hexagonal tungsten carbide in P-6m2, #187 was studied in PBE (remark: without LO-TO splitting), where its ω_max(Γ) equals 602 cm-1.